Simulation summary

With DD-PBE0 on HSE06 geometries, we obtain for a hydrogen interstitial paired with zinc on the aluminum site in 2H-AlN (charge -1, spin 1/2, about Cs symmetry, nucleus: N with 3 Al at 1.84 to 1.88 Å, 1 Zn at 2.04 Å and 1 H at 2.07 Å, 2.07 Å from the atom with the most spin, mean of 2 alike) (remark: this charge is never the stable one) a ¹⁴N isotropic hyperfine coupling constant of 17.8 MHz, an axial part b of the ¹⁴N hyperfine interaction (A∥ = a_iso + 2b) of 4.41 MHz and an integrated spin magnetization in the atom's Voronoi volume of 0.081 electrons.